First-principles data

gaseous Zn(allyl)2, name: bis(allyl)zinc by binary-encounter-Bethe (BEB) theory on G0W0 levels//ωB97X-D3(BJ) (remark: not checked against measurements) → total electron-impact ionization cross section at 10 eV 0.519 Å², total electron-impact ionization cross section at 12 eV 1.35 Å², total electron-impact ionization cross section at 15 eV 3.52 Å², total electron-impact ionization cross section at 20 eV 7.65 Å², total electron-impact ionization cross section at 30 eV 13.6 Å², total electron-impact ionization cross section at 50 eV 18.5 Å²
gaseous MgMe2, name: dimethylmagnesium by binary-encounter-Bethe (BEB) theory on G0W0 levels//ωB97X-D3(BJ) (remark: not checked against measurements) → total electron-impact ionization cross section at 10 eV 0.209 Å², total electron-impact ionization cross section at 12 eV 0.877 Å², total electron-impact ionization cross section at 15 eV 2.36 Å², total electron-impact ionization cross section at 20 eV 4.88 Å², total electron-impact ionization cross section at 30 eV 8.00 Å², total electron-impact ionization cross section at 50 eV 9.99 Å²
gaseous WOCl4(SMe2), name: tetrachloro(dimethyl sulfide)oxotungsten by binary-encounter-Bethe (BEB) theory on G0W0 levels//ωB97X-D3(BJ) (remark: not checked against measurements) → total electron-impact ionization cross section at 10 eV 0.000429 Å², total electron-impact ionization cross section at 12 eV 0.742 Å², total electron-impact ionization cross section at 15 eV 4.10 Å², total electron-impact ionization cross section at 20 eV 11.3 Å², total electron-impact ionization cross section at 30 eV 20.9 Å², total electron-impact ionization cross section at 50 eV 28.5 Å²
gaseous InMe2Cl, name: chlorodimethylindium by binary-encounter-Bethe (BEB) theory on G0W0 levels//ωB97X-D3(BJ) (remark: not checked against measurements) → total electron-impact ionization cross section at 10 eV 0.0139 Å², total electron-impact ionization cross section at 12 eV 0.678 Å², total electron-impact ionization cross section at 15 eV 2.39 Å², total electron-impact ionization cross section at 20 eV 5.78 Å², total electron-impact ionization cross section at 30 eV 10.2 Å², total electron-impact ionization cross section at 50 eV 13.8 Å²
gaseous RuMeCl, name: chloro(methyl)ruthenium by binary-encounter-Bethe (BEB) theory on G0W0 levels//ωB97X-D3(BJ) (remark: not checked against measurements; a ground state's spin is unsure) → total electron-impact ionization cross section at 10 eV 0.0970 Å², total electron-impact ionization cross section at 12 eV 0.804 Å², total electron-impact ionization cross section at 15 eV 2.64 Å², total electron-impact ionization cross section at 20 eV 5.71 Å², total electron-impact ionization cross section at 30 eV 9.58 Å², total electron-impact ionization cross section at 50 eV 12.4 Å²
gaseous Rh(hfac)(C2H4), name: (ethylene)(hexafluoroacetylacetonato)rhodium by binary-encounter-Bethe (BEB) theory on G0W0 levels//ωB97X-D3(BJ) (remark: not checked against measurements) → total electron-impact ionization cross section at 10 eV 0.557 Å², total electron-impact ionization cross section at 12 eV 1.70 Å², total electron-impact ionization cross section at 15 eV 3.82 Å², total electron-impact ionization cross section at 20 eV 8.79 Å², total electron-impact ionization cross section at 30 eV 17.8 Å², total electron-impact ionization cross section at 50 eV 26.7 Å²
gaseous SeH(SMe), name: hydrido(methanethiolato)selenium by binary-encounter-Bethe (BEB) theory on G0W0 levels//ωB97X-D3(BJ) (remark: not checked against measurements) → total electron-impact ionization cross section at 10 eV 0.284 Å², total electron-impact ionization cross section at 12 eV 1.18 Å², total electron-impact ionization cross section at 15 eV 2.85 Å², total electron-impact ionization cross section at 20 eV 5.77 Å², total electron-impact ionization cross section at 30 eV 9.50 Å², total electron-impact ionization cross section at 50 eV 11.9 Å²
gaseous GeBr2, name: dibromogermylene by binary-encounter-Bethe (BEB) theory on G0W0 levels//ωB97X-D3(BJ) (remark: not checked against measurements) → total electron-impact ionization cross section at 10 eV 0.0114 Å², total electron-impact ionization cross section at 12 eV 0.881 Å², total electron-impact ionization cross section at 15 eV 3.28 Å², total electron-impact ionization cross section at 20 eV 6.56 Å², total electron-impact ionization cross section at 30 eV 10.3 Å², total electron-impact ionization cross section at 50 eV 12.5 Å²
gaseous SbCl2(NHtBu), name: (tert-butylamido)dichloroantimony by binary-encounter-Bethe (BEB) theory on Hartree-Fock orbitals with an ωB97M-V threshold (remark: not checked against measurements) → total electron-impact ionization cross section at 10 eV 0.140 Å², total electron-impact ionization cross section at 12 eV 0.696 Å², total electron-impact ionization cross section at 15 eV 2.78 Å², total electron-impact ionization cross section at 20 eV 7.91 Å², total electron-impact ionization cross section at 30 eV 15.3 Å², total electron-impact ionization cross section at 50 eV 21.3 Å²
gaseous AlBr3(py), name: tribromo(pyridine)aluminium by binary-encounter-Bethe (BEB) theory on G0W0 levels//ωB97X-D3(BJ) (remark: not checked against measurements) → total electron-impact ionization cross section at 10 eV 0.0254 Å², total electron-impact ionization cross section at 12 eV 1.83 Å², total electron-impact ionization cross section at 15 eV 6.12 Å², total electron-impact ionization cross section at 20 eV 12.7 Å², total electron-impact ionization cross section at 30 eV 21.4 Å², total electron-impact ionization cross section at 50 eV 27.7 Å²
gaseous W(PF3)4, name: tetrakis(trifluorophosphine)tungsten by binary-encounter-Bethe (BEB) theory on G0W0 levels//ωB97X-D3(BJ) (remark: not checked against measurements) → total electron-impact ionization cross section at 10 eV 0.573 Å², total electron-impact ionization cross section at 12 eV 1.52 Å², total electron-impact ionization cross section at 15 eV 3.08 Å², total electron-impact ionization cross section at 20 eV 7.16 Å², total electron-impact ionization cross section at 30 eV 16.0 Å², total electron-impact ionization cross section at 50 eV 25.0 Å²
gaseous GaH3(PMe3), name: trihydrido(trimethylphosphine)gallium by binary-encounter-Bethe (BEB) theory on G0W0 levels//ωB97X-D3(BJ) (remark: not checked against measurements) → total electron-impact ionization cross section at 10 eV 0.0997 Å², total electron-impact ionization cross section at 12 eV 1.11 Å², total electron-impact ionization cross section at 15 eV 2.88 Å², total electron-impact ionization cross section at 20 eV 6.99 Å², total electron-impact ionization cross section at 30 eV 12.7 Å², total electron-impact ionization cross section at 50 eV 17.0 Å²
gaseous norbornadiene, name: bicyclo[2.2.1]hepta-2,5-diene by binary-encounter-Bethe (BEB) theory on G0W0 levels//ωB97X-D3(BJ) (remark: not checked against measurements) → total electron-impact ionization cross section at 10 eV 0.271 Å², total electron-impact ionization cross section at 12 eV 0.954 Å², total electron-impact ionization cross section at 15 eV 2.92 Å², total electron-impact ionization cross section at 20 eV 6.61 Å², total electron-impact ionization cross section at 30 eV 12.2 Å², total electron-impact ionization cross section at 50 eV 16.6 Å²
gaseous SiMe3(tBu), name: (tert-butyl)trimethylsilane by binary-encounter-Bethe (BEB) theory on G0W0 levels//ωB97X-D3(BJ) (remark: not checked against measurements) → total electron-impact ionization cross section at 10 eV 0.0529 Å², total electron-impact ionization cross section at 12 eV 0.683 Å², total electron-impact ionization cross section at 15 eV 3.11 Å², total electron-impact ionization cross section at 20 eV 9.21 Å², total electron-impact ionization cross section at 30 eV 17.7 Å², total electron-impact ionization cross section at 50 eV 24.2 Å²
gaseous VCl3(SH), name: trichloro(sulfanyl)vanadium by binary-encounter-Bethe (BEB) theory on G0W0 levels//ωB97X-D3(BJ) (remark: not checked against measurements) → total electron-impact ionization cross section at 10 eV 0.00691 Å², total electron-impact ionization cross section at 12 eV 0.313 Å², total electron-impact ionization cross section at 15 eV 2.58 Å², total electron-impact ionization cross section at 20 eV 6.93 Å², total electron-impact ionization cross section at 30 eV 12.5 Å², total electron-impact ionization cross section at 50 eV 16.8 Å²
gaseous ZrH(vinyl)3, name: hydridotrivinylzirconium by binary-encounter-Bethe (BEB) theory on Hartree-Fock orbitals with an ωB97M-V threshold (remark: not checked against measurements) → total electron-impact ionization cross section at 10 eV 0.148 Å², total electron-impact ionization cross section at 12 eV 1.44 Å², total electron-impact ionization cross section at 15 eV 4.06 Å², total electron-impact ionization cross section at 20 eV 8.26 Å², total electron-impact ionization cross section at 30 eV 14.2 Å², total electron-impact ionization cross section at 50 eV 18.8 Å²
gaseous PtBr2(CO)2, name: dibromodicarbonylplatinum by binary-encounter-Bethe (BEB) theory on Hartree-Fock orbitals with an ωB97M-V threshold (remark: not checked against measurements) → total electron-impact ionization cross section at 10 eV 0.0648 Å², total electron-impact ionization cross section at 12 eV 1.01 Å²
gaseous Cu(OH), name: hydroxocopper by binary-encounter-Bethe (BEB) theory on G0W0 levels//ωB97X-D3(BJ) (remark: not checked against measurements) → total electron-impact ionization cross section at 10 eV 0.0733 Å², total electron-impact ionization cross section at 12 eV 0.418 Å², total electron-impact ionization cross section at 15 eV 1.13 Å², total electron-impact ionization cross section at 20 eV 2.27 Å², total electron-impact ionization cross section at 30 eV 3.80 Å², total electron-impact ionization cross section at 50 eV 5.38 Å²
gaseous AsMe2(iPr), name: isopropyldimethylarsine by binary-encounter-Bethe (BEB) theory on G0W0 levels//ωB97X-D3(BJ) (remark: not checked against measurements) → total electron-impact ionization cross section at 10 eV 0.363 Å², total electron-impact ionization cross section at 12 eV 1.19 Å², total electron-impact ionization cross section at 15 eV 3.30 Å², total electron-impact ionization cross section at 20 eV 8.01 Å², total electron-impact ionization cross section at 30 eV 14.5 Å², total electron-impact ionization cross section at 50 eV 19.3 Å²
gaseous AsI3, name: arsenic triiodide by binary-encounter-Bethe (BEB) theory on G0W0 levels//ωB97X-D3(BJ) (remark: not checked against measurements) → total electron-impact ionization cross section at 10 eV 0.410 Å², total electron-impact ionization cross section at 12 eV 2.78 Å², total electron-impact ionization cross section at 15 eV 7.06 Å², total electron-impact ionization cross section at 20 eV 12.4 Å², total electron-impact ionization cross section at 30 eV 18.3 Å², total electron-impact ionization cross section at 50 eV 21.1 Å²
gaseous Mo(O2CH)2, name: bis(formato)molybdenum by binary-encounter-Bethe (BEB) theory on G0W0 levels//ωB97X-D3(BJ) (remark: not checked against measurements) → total electron-impact ionization cross section at 10 eV 0.270 Å², total electron-impact ionization cross section at 12 eV 0.800 Å², total electron-impact ionization cross section at 15 eV 2.36 Å², total electron-impact ionization cross section at 20 eV 5.25 Å², total electron-impact ionization cross section at 30 eV 9.80 Å², total electron-impact ionization cross section at 50 eV 14.0 Å²
gaseous SnH3I, name: trihydridoiodotin by binary-encounter-Bethe (BEB) theory on G0W0 levels//ωB97X-D3(BJ) (remark: not checked against measurements) → total electron-impact ionization cross section at 10 eV 0.0643 Å², total electron-impact ionization cross section at 12 eV 1.02 Å², total electron-impact ionization cross section at 15 eV 3.18 Å², total electron-impact ionization cross section at 20 eV 6.14 Å², total electron-impact ionization cross section at 30 eV 9.50 Å², total electron-impact ionization cross section at 50 eV 11.1 Å²
gaseous ZrCp(OH)3, name: (cyclopentadienyl)trihydroxozirconium by binary-encounter-Bethe (BEB) theory on G0W0 levels//ωB97X-D3(BJ) (remark: not checked against measurements) → total electron-impact ionization cross section at 10 eV 0.260 Å², total electron-impact ionization cross section at 12 eV 1.18 Å², total electron-impact ionization cross section at 15 eV 3.66 Å², total electron-impact ionization cross section at 20 eV 8.39 Å², total electron-impact ionization cross section at 30 eV 15.2 Å², total electron-impact ionization cross section at 50 eV 21.2 Å²
gaseous Al(iBu)3, name: triisobutylaluminium (TIBA) by binary-encounter-Bethe (BEB) theory on G0W0 levels//ωB97X-D3(BJ) (remark: not checked against measurements) → total electron-impact ionization cross section at 10 eV 0.288 Å², total electron-impact ionization cross section at 12 eV 1.25 Å², total electron-impact ionization cross section at 15 eV 5.57 Å², total electron-impact ionization cross section at 20 eV 14.9 Å², total electron-impact ionization cross section at 30 eV 28.0 Å², total electron-impact ionization cross section at 50 eV 38.0 Å²